formula	case	method	remark	result
gas-phase reaction CH3CH(CH3)NCCH2 → CH3CHCH2 + CH2CNH	-	RPBE//PBE0-D3(BJ)	not checked against measurements	reaction enthalpy at 298 K 54.1 kJ/mol
polar dissociation of an isolated CF3CF=CH2 molecule to CF3CCH2⁺ and F⁻ by electron impact	parent molecule: 2,3,3,3-tetrafluoropropene	CCSD(T)//ωB97X-D3(BJ)	not checked against measurements	thermochemical threshold energy at 0 K 11.21 eV